Simulation summary

TiO2 (C2), (111) surface; r²SCAN; surface formation energy: 0.77 J m-2; vs measured: TiO2 (rutile, P42/mnm): mean surface energy = 2.2 J/m² (surface enthalpy)
LaMoO3 (Pnma), (010) surface plane; r²SCAN (remark: may be polar); surface formation energy: 1.61 J m-2